Calculated properties

S randomly substituted for Cu in copper [#225] (concentration of 12.0 per 100 host sites) was studied in r2SCAN on PBEsol geometries, where its rough share of the projected density of states at the Fermi level (on Cu) equals 89 % and its rough share of the projected density of states at the Fermi level (on S) equals 11 %.

Rh randomly substituted for Ta in elemental tantalum [#229] (concentration of 12.0 per 100 host sites) was studied in r2SCAN on PBEsol geometries, where its rough share of the projected density of states at the Fermi level (on Ta) equals 92 % and its rough share of the projected density of states at the Fermi level (on Rh) equals 8 %.

Randomly placed interstitial O atoms in TiSi2 [Cmcm] (12.1 per 100 lattice sites, begun on the site that a later DFT search found) was studied in r2SCAN on PBEsol geometries, where its rough share of the projected density of states at the Fermi level (on Ti) equals 79 %, its rough share of the projected density of states at the Fermi level (on Si) equals 18 % and its rough share of the projected density of states at the Fermi level (on O) equals 3 %.

Within r2SCAN on PBEsol geometries, Ge randomly substituted for Rh in elemental rhodium [#225] (concentration of 2.9 per 100 host sites) is found to have a rough share of the projected density of states at the Fermi level (on Rh) of 100 % and a rough share of the projected density of states at the Fermi level (on Ge) of 0.0 %.

amorphous Ti72C18N10 (melt-quenched) was studied in r2SCAN on PBEsol geometries (remark: a learned potential made the glass), where its rough share of the projected density of states at the Fermi level (on Ti) equals 98 %, its rough share of the projected density of states at the Fermi level (on C) equals 2 % and its rough share of the projected density of states at the Fermi level (on N) equals 1 %.

F randomly substituted for Si in nickel disilicide [#225] (18% of Si sites, equivalent to 12.1 per 100 total lattice sites) was studied in r2SCAN on PBEsol geometries (remark: the lattice partly rebuilt itself on relaxing; not fully relaxed), where its rough share of the projected density of states at the Fermi level (on Ni) equals 69 %, its rough share of the projected density of states at the Fermi level (on Si) equals 26 % and its rough share of the projected density of states at the Fermi level (on F) equals 4 %.

Ru randomly substituted for Ir in iridium [#225] (concentration of 25.0 per 100 host sites) was studied in r2SCAN on PBEsol geometries, where its rough share of the projected density of states at the Fermi level (on Ir) equals 71 % and its rough share of the projected density of states at the Fermi level (on Ru) equals 29 %.

Pd randomly substituted for Ni in nickel monosilicide [#62] (24% of Ni sites, equivalent to 12.0 per 100 total lattice sites) was studied in r2SCAN on PBEsol geometries, where its rough share of the projected density of states at the Fermi level (on Ni) equals 66 %, its rough share of the projected density of states at the Fermi level (on Si) equals 21 % and its rough share of the projected density of states at the Fermi level (on Pd) equals 13 %.